DFT results

Q: What does ωB97X-D3(BJ) give for the pre-reaction complex of the gas-phase protolysis ReCl<sub>5</sub> + H<sub>2</sub>O<sub>2</sub> → Re(OOH)Cl<sub>4</sub> + HCl (triplet spin state)?
A: The r(Re–Cl) of the scissile bond is 2.34 Å, the Mayer bond order (MBO) of the Re–Cl bond cleaved during the reaction is 0.92, the r(H–O) of the scissile bond is 0.99 Å, the Mayer bond order (MBO) of the H–O bond cleaved during the reaction is 0.92, the distance between the Re and O atoms that become bonded in the reaction is 2.28 Å and the Re–O Mayer BO (bond made in the reaction) is 0.37.

Task: estimate the r2SCAN result for Hf<sub>0.5</sub>Zr<sub>0.5</sub>O<sub>2</sub> in the polar orthorhombic (Pca2₁) phase with anion-site N (3.12%) and compensating vacancies on 1.56% of the O sites (Hf<sub>16</sub>Zr<sub>16</sub>O<sub>61</sub>N<sub>2</sub> SQS supercell, one configuration, matched to the polar phase's (001) plane at 0% biaxial strain, own lowest-energy orientation) (remark: not checked against measurements).
Answer: computed electronic band gap (counting any defect levels) 3.7 eV

Q: What does HSE06-D3//r²SCAN+rVV10 give for N<sub>2</sub> adsorbed on amorphous HfO<sub>2</sub> with 6.7 F per nm² (associative (non-dissociative) adsorption at 0.84 nm⁻²) (remark: not checked against measurements; one small patch, and a learned potential made the glass; the surface is metastable, as it has a lower form)?
A: The adsorption energy, defined as E(adsorbate/surface) − E(surface) − E(free adsorbate) is -0.37 eV.

Q: What does ωB97X-D3(BJ) give for the gas-phase reaction Hf(N(CH3)2)3Cp + cyclo[NHSiH2NHSiH2] → Hf(NHSiH2NHSiH2N(CH3)2)(N(CH3)2)2Cp (second reactant: a molecular model of a silazane ring of two Si; surface modeled: silicon nitride) (remark: a structure keeps a stray imaginary mode)?
A: The Si–N bond length (reacting bond, second reactant) is 1.73 Å, the Mayer bond order in reactant 2 of the Si–N bond involved in the reaction is 1.05 and the Hirshfeld charge of the reacting Si atom in the second reactant is 0.42 e.

Q: What does LAK on r²SCAN geometries give for an O atom (bonded to 2 In and 2 Zn at 1.97 to 2.27 Å) in amorphous indium zinc oxide with an atomic In:Zn ratio of 2:1 (defect-free, melt-quenched sample 3) (remark: such values missed their lab check; a learned potential made the glass)?
A: The ¹⁷O C_Q is 3.66 MHz.

Q: What does RPBE//rev-vdW-DF2 give for SiH<sub>4</sub>* dissociation into SiH<sub>3</sub>* + H* on the Ir(211) surface at an acac coverage of 1.6 nm⁻² (1.82 nm² cell, acac: acetylacetonate) (remark: not checked against measurements; the layer rearranges into a lower form than its reference; it may split as it lands; a bond is so stretched that an adsorbate may be little more than its pieces; the layer rearranges into a higher form than its reference, and a lower one may exist; an adsorbed state may be short-lived; the layer has a lower arrangement that the search missed; the search may have missed a lower arrangement of the layer)?
A: The energy of reaction with all species adsorbed separately is -2.53 eV.

Task: estimate the rev-vdW-DF2 on r²SCAN+rVV10 geometries result for the reaction Si-CH3 + H2S → Si-SH + CH4 of one molecule with one Si-CH3 bond in a-SiC:H with 42 at.% H (modeled as Si<sub>40</sub>C<sub>44</sub>H<sub>60</sub>) (for cleavage of one typical Si–C bond of length 1.88 Å, Si center bound to 4 C, departing C bound to 3 H and 1 Si, angles at C of 106°, 108° and 120° to the bond) (remark: the same calculation in r2SCAN+rVV10 missed its lab check on reaction energies; the glass is a bond-switching model).
Answer: reaction energy (relative to the gas-phase molecule and pristine glass, by-product in the gas phase, negative if exothermic) -0.86 eV

Q: What does HISS give for the H–W complex (H<sub>i</sub>–W<sub>Hf</sub>) in HfZrO<sub>4</sub> (space group #7) (total spin moment of 1 μB in the +2 charge state and 2 μB in the +1 charge state, with a metastable structure in the +2 charge state) (remark: the pair isn't bound at some charges; the host also self-traps holes; such values missed their lab check)?
A: The photoluminescence linewidth at 0 K for recombination of a valence-band hole with the defect in charge state +1 is 0.58 eV.

Task: estimate the RPBE//rev-vdW-DF2 result for dissociation of adsorbed cyclo[C(CHCH)CH(O)CHCHCH] into cyclo[C(CHC)CH(O)CHCHCH]* and H* on Rh(100).
Answer: activation energy from the adsorbed reactant 0.69 eV

Task: estimate the r²SCAN+rVV10 result for the etch step (*N)3SiF + HF(g) + HF(g) → (*N)2SiF2 + *NH + HF(g) (HF breaking the Si-N back bond, with a second HF as the proton's relay) on amorphous Si3N4 with 4.3 F and 4.3 NH per nm² (at the Si that starts bonded to F at 1.58, N at 1.73, N at 1.77 and N at 1.80 Å, whose 1.80 Å bond breaks, 1.16 nm² cell) (remark: not checked against measurements; its edge-sharing tetrahedra may be unusually reactive; one patch of a glass that a learned potential made; one site of one small amorphous model; the surface is metastable, as it has a lower form).
Answer: relative energy of the separated products (separated reactants = 0) -2.05 eV, adsorbed product complex energy with respect to the isolated reactants -2.76 eV and desorption energy E<sub>des</sub> of the volatile product 0.71 eV

Q: What does HISS give for interstitial N in baddeleyite (ZrO<sub>2</sub>) (total magnetization (μB): 1 for q = -2, 0 for q = -3) (remark: one charge is never the lowest (negative U); the carrier changes its orbital on the way; such barriers missed their lab check, and real ones can be far lower)?
A: The E<sub>b</sub>,n (classical, CC diagram, q = -2 before capture) is 0.15 eV and the Marcus activation energy for electron capture by the defect in charge state -2 is 0.06 eV.

Q: What does PBEsol give for Mo substituting for Ti at the (131) twin boundary in C54 TiSi2 (one solute atom per 0.73 nm², with a the shortest axis and c the longest) (remark: not checked against measurements)?
A: The change in ideal work of separation per segregant atom, Rice-Wang thermodynamic model, segregant remaining at its as-fractured site (negative if embrittling) is 0.45 eV.

Task: estimate the RPBE//r²SCAN+rVV10 result for the reaction Ga* + 3 F* + 2 CF3COOH(g) → Ga vacancy + GaF(CF3COO)2(g) + 2 HF(g) at a top Ga atom (originally bonded to 5 F) on GaF3(01-12) at its fivefold site (2.01 nm² cell) (remark: r2SCAN+rVV10 missed its lab check on which materials etch).
Answer: ΔE<sub>rxn</sub> per atom removed (overall reaction) 2.21 eV

Q: What does rev-vdW-DF2 give for the band of the O-H stretch of hydrogen-bonded OH bonded to Al and In (one mode per cell) at the reacting site before the step O-H* + O-AlCl2* → (O)2AlCl* + HCl (earlier: AlCl3 monomer binds at O-H and loses Cl as HCl) on a-InGaZnO<sub>4</sub> surface at a coverage of 6.9 OH/nm² (cell area 1.2 nm²) (remark: such values missed their lab check in r2SCAN+rVV10; one small patch, and a learned potential made the glass; other bonds also changed, which the equation doesn't show)?
A: The wave number (harmonic) is 2938 cm^-1.

Q: What does RPBE//rev-vdW-DF2 give for CoCl<sub>2</sub> on the Si-terminated (111) surface of CoSi<sub>2</sub> precovered with 10.8 H/nm² (surface cell area 1.12 nm²) (remark: the same calculation in rev-vdW-DF2 missed its lab check on clean surfaces)?
A: The energy of adsorption (negative = exothermic) is -2.24 eV and the ΔE<sub>ads</sub> relative to the clean surface (positive = weaker adsorption) is 0.13 eV.

Task: estimate the r2SCAN result for an ordered alloy with Al substituting for 1 of 8 In atoms in InP (space group #216) (electrically neutral F-43m cell of In<sub>7</sub>AlP<sub>8</sub>, shear loading along [11-2] on (111), fully relaxed apart from the imposed shear).
Answer: volume strain ε<sub>V</sub> under 1.4% applied shear strain 0.0 %, volume strain ε<sub>V</sub> under 3.5% applied shear strain 0.0 %, volume strain ε<sub>V</sub> under 7% applied shear strain -0.2 %, volume strain ε<sub>V</sub> under 10.5% applied shear strain -0.3 %, volume strain ε<sub>V</sub> under 14% applied shear strain -0.6 % and volume strain ε<sub>V</sub> under 17.5% applied shear strain -1.0 %

Task: estimate the r²SCAN on r²SCAN+rVV10 geometries result for an N atom (bonded to 2 H and C, and to Si of the surface) of intact adsorbed EtNH2 on unpassivated silicon (100) in the p(2×2) tilted-dimer structure (0.85 nm⁻² coverage).
Answer: ground-state q<sub>Bader</sub>(N) -1.37 e, net Bader charge of the core-ionized nitrogen atom, core-hole charge included -1.52 e and adsorbate's uptake of Bader electrons in response to core ionisation (overstates the charge transfer) 0.25

Task: estimate the PBEsol on HSE06 geometries result for an Au substitutional on Si in 3C-SiC (3C polytype, charge +2, spin 1/2, about C3v symmetry, nucleus: C with 4 Si at 1.88 to 1.89 Å, 6.38 Å from the atom with the most spin, mean of 3 alike).
Answer: isotropic HFCC for ¹³C 8.08 MHz, ¹³C anisotropic hyperfine parameter b (A∥ = a + 2b) 1.96 MHz and Voronoi spin population of the atom 0.018 electrons

Q: What does r²SCAN+rVV10 on rescaled r²SCAN geometries give for interstitial I in IrAl (space group #221) (iodine in its most stable position, adjacent to 2 Al and 4 Ir, off-site displacement of host Al, uptake from HI with H<sub>2</sub> evolution) (remark: not checked against measurements; the real crystal is probably full of vacancies, unlike this ideal one; the small cell strains the interstitial, raising its energy)?
A: The dissolution energy neglecting zero-point vibrations is 14.32 eV and the solution energy including r2SCAN zero-point energy is 14.36 eV.

Q: What does HISS give for H_i in the interfacial region of HfSiO<sub>4</sub> on Si(001) (0.2 Å into the amorphous HfSiO4 from interface 1, the upper (001) face of Si against HfSiO4, bonded to 1 Hf + 1 Si at charge +1, bonded to 1 Si at charge -1, Fermi level at the VBM of Si, against H2 molecules) (remark: one site in one model; its rebonding leaves an atom further out short of a bond; not checked against measurements)?
A: The E<sub>form</sub>(q = 0) is 1.09 eV.

Task: estimate the r2SCAN result for a Zn atom (bonded to 4 O; to 5 O without the defect; 2.58 Å from the defect) at interstitial H (charge -1; as a hydroxyl; nearest metals Ga at 2.4 Å, In at 2.5 Å, Ga at 2.5 Å, Zn at 2.6 Å and Zn at 2.6 Å) in a-In–Ga–Zn–O with cation ratio In:Ga:Zn = 5:1:6 (remark: not checked against measurements; a learned potential made the glass; it may ionize in a larger cell; metals trap two of the electrons, and in HSE06 such forms are almost never as stable as charge +1; includes a lasting rearrangement of the glass; without the cell's charged background, about 0.2 eV higher per unit of positive charge; with the core hole its sign may differ).
Answer: initial-state Zn 1s core-level shift (CLS) from the mean Zn binding energy in the defect-free film -0.01 eV and initial-state contribution to the Zn 1s binding energy shift, referenced to the same atom with no defect present 0.37 eV

Task: estimate the LC-ωPBE result for a Si dangling orbital (•Si≡Ge2Si) in the near-interface region of HfO<sub>2</sub>/SiO<sub>2</sub> on (001)-oriented Si<sub>0.75</sub>Ge<sub>0.25</sub> strained to the Si lattice (0.6 Å into the Si0.75Ge0.25 from interface 4, the lower (001) face of Si0.75Ge0.25 against SiO2, total charge 0, reaction: Si• + HF → Si-F + H) (remark: one path at one site in one model; not checked against measurements).
Answer: reaction energy referenced to isolated reactants, with the products fully separated 0.40 eV

Q: What does rev-vdW-DF2 give for Ru(acac)2(CO)<sub>2</sub>* → Ru(acac)(CO)<sub>2</sub>* + acac* (acac = acetylacetonate) on Ru(10-15) with a preadsorbed CH<sub>3</sub> layer of 4.1 per nm² (1.69 nm² cell, acac: acetylacetonate) (remark: DFT didn't follow the whole path)?
A: The TS Ru···O distance (bond cleavage) is 2.26 Å, the imaginary frequency of the transition state (magnitude, rigid slab) is 50 cm^-1, the Bader charge on the adsorbate in the transition state (net) is -1.49 e and the ZPE difference between transition state and initial state is -0.02 eV.

Q: What does r2SCAN give for an O antisite on the N site in Si<sub>2</sub>N<sub>2</sub>O (space group #36) (total spin moment of 0 μB in the -1 charge state and 1 μB in the -2 charge state, with a metastable structure in the -1 charge state) (remark: one charge is never the lowest (negative U); from an extrapolated curve; such values missed their lab check)?
A: The structural relaxation energy of the q = -2 state from the atomic positions of the q = -1 state is 2.03 eV and the Huang–Rhys factor for lattice relaxation after the charge-state change -1 → -2, evaluated in charge state -2 is 59.

Q: What does HSE06-D3(BJ) on r²SCAN+rVV10 geometries give for one Ne atom on free-standing monolayer h-BN with a 13-atom hole (the three rings about one B) whose 9 rim atoms each carry one H (physisorbed)?
A: The computed Γ-point energy gap E<sub>g</sub> in a supercell with 92 sheet atoms is 5.65 eV.

Task: estimate the r²SCAN+rVV10 result for free-standing graphene with a divacancy and a single H atom (remark: r2SCAN+rVV10 missed the one such barrier measured; a trap on the path costs more to leave; only between two bound sites, not for getting free; leaving the opening costs more).
Answer: through-sheet diffusion barrier measured from the landing position 0.08 eV

Q: What does r²SCAN+rVV10//rev-vdW-DF2 give for the splitting of surface-bound Si<sub>3</sub>H<sub>8</sub> into adsorbed SiH<sub>3</sub>SiH<sub>2</sub>SiH<sub>2</sub> and one hydrogen adatom on the silicon-terminated (110) face of Mo<sub>3</sub>Si precovered with 8.9 chlorine atoms per square nanometer (surface cell area 1.35 nm²) (remark: not checked against measurements; the surface itself rearranges; the layer rearranges into a higher form than its reference, and a lower one may exist; an adsorbed state may be short-lived)?
A: The energy of reaction with all species adsorbed separately is 0.26 eV.

Task: estimate the r²SCAN ΔSCF result for a Ga atom (neighbours O at 1.83, 1.84, 1.91 and 1.97 Å; nearest metal Ga at 3.17 Å; 2.04 Å from the defect) at an O vacancy (charge +2; the missing O was bonded to 3 In and 1 Ga; nearest metals Ga at 2.0 Å, In at 2.3 Å, In at 2.7 Å, In at 2.8 Å and In at 3.1 Å) in amorphous In-Ga oxide (In:Ga = 3:1) (remark: not checked against measurements; a learned potential made the glass; without the cell's charged background, about 0.2 eV higher per unit of positive charge).
Answer: Ga 2p XPS binding energy shift vs. the mean over Ga atoms in the defect-free film 0.55 eV

Task: estimate the optB86b-vdW result for a bilayer of GaSe-type Ga2SSe (Se-Ga-Ga-S from the bottom) on SnS2 in AbC CbbC stacking (registry given bottom first, anions in caps, strained to a shared lattice constant a) (remark: not checked against measurements).
Answer: change in electrostatic potential from the bottom vacuum to the top vacuum -218.3 mV

Q: What does LDA give for antipolar orthorhombic (Pbca) ZrO2 with N on 3.12% of the anion sites and F on 3.12% of the anion sites (Zr<sub>32</sub>O<sub>60</sub>N<sub>2</sub>F<sub>2</sub> periodic cell, no epitaxial constraint, relaxed lattice) (remark: not checked against measurements)?
A: The short lattice constant of the pseudocubic cell is 4.998 Å, the intermediate pseudocubic lattice parameter is 5.049 Å and the length of the longest pseudocubic cell edge is 5.209 Å.

Q: What does dielectric-dependent range-separated hybrid r²SCAN give for an adatom of Zr on free-standing monolayer 2H-MoSe2 (remark: such values missed their lab check)?
A: The (+2/+1) level relative to the valence band maximum is 0.52 eV, the (+2/+1) level's depth below the conduction band minimum is 1.92 eV and the vacuum-aligned ε(+2/+1) is -5.47 eV.

Task: estimate the r2SCAN result for an O atom (bonded to 4 In; 3.99 Å from the defect) at an O vacancy holding one H (charge -1; as H on metal; the missing O was bonded to 3 In; nearest metals In at 1.9 Å, In at 2.0 Å, In at 3.4 Å, In at 3.5 Å and Zn at 3.5 Å) in amorphous indium zinc oxide with an atomic In:Zn ratio of 5:1 (remark: not checked against measurements; a learned potential made the glass; it may ionize in a larger cell; metals trap two of the electrons, and in HSE06 such forms are almost never as stable as charge +1; without the cell's charged background, about 0.2 eV higher per unit of positive charge; with the core hole its sign may differ).
Answer: initial-state O 1s core-level shift (CLS) from the mean O binding energy in the defect-free film 0.02 eV and initial-state contribution to the O 1s binding energy shift, referenced to the same atom with no defect present -0.08 eV